Computed values

Compound  Space group  System  Theory  Near-Fermi-level density of states (DOS, window half-width ≈ 0.2 eV) [states/eV per atom]  Spin polarization ratio near the Fermi energy [%]  Highest spin magnetic moment among all atomic sites [μB]  Energy relative to the unstrained structure [meV/atom]  Uniaxial stress σ (positive in tension) [GPa]
Ti2Co  I4/mmm  +2.4% uniaxial strain along [110], other dimensions held  HSE03  0.622  15.39  1.698  6.276  5.397